DFT results

## non-crystalline Ga-Zn oxide of metal composition Ga:Zn = 1:2, 24 Ga atoms, defect-free, quenched sample 5
r2SCAN with semicore states results
remark: such values missed their lab check; a learned potential made the glass
mean size of the quadrupole coupling C_Q of ⁷¹Ga (over all): 17.3 MHz
mean size of the quadrupole coupling C_Q of ⁷¹Ga (over the 18 bonded to 4 O): 16.9 MHz
mean size of the quadrupole coupling C_Q of ⁷¹Ga (over the 5 bonded to 5 O): 18.6 MHz

## a-In–Ga–Zn–O with cation ratio In:Ga:Zn = 1:3:6, 21 Ga atoms, defect-free, quenched sample 6
r2SCAN with semicore states results
remark: such values missed their lab check; a learned potential made the glass
mean size of the quadrupole coupling C_Q of ⁷¹Ga (over all): 20.1 MHz
mean size of the quadrupole coupling C_Q of ⁷¹Ga (over the 19 bonded to 4 O): 20.5 MHz

## non-crystalline In-Ga oxide of metal composition In:Ga = 3:1, 18 Ga atoms, defect-free, quenched sample 6
LAK on r2SCAN geometries results
remark: such values missed their lab check; a learned potential made the glass
mean size of the quadrupole coupling C_Q of ⁷¹Ga (over all): 15.2 MHz
mean size of the quadrupole coupling C_Q of ⁷¹Ga (over the 10 bonded to 4 O): 15.7 MHz
mean size of the quadrupole coupling C_Q of ⁷¹Ga (over the 6 bonded to 5 O): 15.2 MHz